crystal & case & functional & nearest-neighbour Ti–Ru spacing (minimum) [Å] & nearest-neighbour Ti–Al spacing (minimum) [Å] & extra boundary-normal displacement of the grains compared with the clean boundary (positive = expansion) [Å] \\
\hline
Ti-substituted Σ5 (210)[001] STGB (Ru site) of CsCl-type RuAl & areal solute density 0.84 atoms/nm² & r²SCAN & 2.47 & 2.60 & -0.01 \\